{"formula": "Ni2AuIn2", "sg": "P4/mbm", "xc": "r2SCAN", "formation enthalpy [eV per atom]": -0.1}
{"formula": "NpOCl3", "sg": "P42/mnm", "xc": "r2SCAN+rVV10", "formation enthalpy [eV per atom]": -2.2}
{"formula": "C4H10N8O6Sr", "sg": "P-1", "xc": "r2SCAN+rVV10", "formation enthalpy [eV per atom]": -0.6}
{"formula": "La3Co2Zn3", "sg": "Cmcm", "xc": "r2SCAN", "formation enthalpy [eV per atom]": -0.2}
{"formula": "Sr2AgZn5", "sg": "Cmcm", "xc": "r2SCAN", "formation enthalpy [eV per atom]": -0.2}
{"formula": "TaFeGa", "sg": "P-62m", "xc": "r2SCAN", "formation enthalpy [eV per atom]": -0.1}
{"formula": "Co6O5F7", "sg": "P1", "xc": "r2SCAN+U", "formation enthalpy [eV per atom]": -1.7}
{"formula": "Hf3Zr3VBi2", "sg": "P-62m", "xc": "r2SCAN", "formation enthalpy [eV per atom]": -0.3}
{"formula": "Y2Ni3PtP4", "sg": "P-4m2", "xc": "r2SCAN", "formation enthalpy [eV per atom]": -1.0}
{"formula": "V2MoRh", "sg": "P4/mmm", "xc": "r2SCAN", "formation enthalpy [eV per atom]": -0.3}
{"formula": "Ba(ClO4)2·3H2O", "sg": "P63/m", "measured": "formation enthalpy -1696 kJ/mol for Ba(ClO4)2(H2O)3 (298 K)", "xc": "r2SCAN", "formation enthalpy [eV per atom]": -0.9}
{"formula": "Zr2RhGe", "sg": "Pmc21", "xc": "r2SCAN", "formation enthalpy [eV per atom]": -0.9}
{"formula": "NpPuI6", "sg": "C2/c", "xc": "r2SCAN+rVV10", "formation enthalpy [eV per atom]": -1.4}
{"formula": "Mg5AgIn8", "sg": "I-4", "xc": "r2SCAN", "formation enthalpy [eV per atom]": 0.0}
{"formula": "Y2GeTe", "sg": "R-3m", "xc": "r2SCAN+rVV10", "formation enthalpy [eV per atom]": -1.4}
{"formula": "NiPd12Bi3", "sg": "P4/mmm", "xc": "r2SCAN", "formation enthalpy [eV per atom]": -0.2}
{"formula": "Hf4Se", "sg": "I-42d", "xc": "r2SCAN", "formation enthalpy [eV per atom]": -0.5}
{"formula": "MoNi4Pt3", "sg": "I4/mmm", "xc": "r2SCAN", "formation enthalpy [eV per atom]": -0.1}
{"formula": "NaTlGaI3", "sg": "P21/m", "xc": "r2SCAN+rVV10", "formation enthalpy [eV per atom]": -0.8}
{"formula": "Na2LaIrO6", "sg": "P21/c", "xc": "r2SCAN", "formation enthalpy [eV per atom]": -1.8}
{"formula": "FeCoB", "sg": "Fmmm", "xc": "r2SCAN", "formation enthalpy [eV per atom]": -0.2}
{"formula": "K2Pa2S5", "sg": "Cmce", "xc": "r2SCAN+rVV10", "formation enthalpy [eV per atom]": -1.9}
{"formula": "CuBi", "sg": "Pmma", "xc": "r2SCAN+rVV10", "formation enthalpy [eV per atom]": 0.1}
{"formula": "AlMoF6", "sg": "Fm-3m", "xc": "r2SCAN+U", "formation enthalpy [eV per atom]": -3.3}
{"formula": "Sr2Ir4GaSn3", "sg": "P-4m2", "xc": "r2SCAN", "formation enthalpy [eV per atom]": -0.5}
{"formula": "Ba2SrPd4Sb3", "sg": "P-4m2", "xc": "r2SCAN+rVV10", "formation enthalpy [eV per atom]": -0.9}
{"formula": "Ta3NiAl2N", "sg": "Fd-3m", "xc": "r2SCAN", "formation enthalpy [eV per atom]": -0.8}
{"formula": "KNbPSe5", "sg": "C2/m", "xc": "r2SCAN+rVV10", "formation enthalpy [eV per atom]": -0.8}
{"formula": "K2HgSnO4", "sg": "C2", "xc": "r2SCAN", "formation enthalpy [eV per atom]": -1.4}
{"formula": "Ba2CaAu4Sn3", "sg": "P-4m2", "xc": "r2SCAN", "formation enthalpy [eV per atom]": -0.7}
{"formula": "NpTaO4", "sg": "P2/c", "xc": "r2SCAN", "formation enthalpy [eV per atom]": -3.4}
{"formula": "Mg2PtGa2", "sg": "C2/m", "xc": "r2SCAN", "formation enthalpy [eV per atom]": -0.5}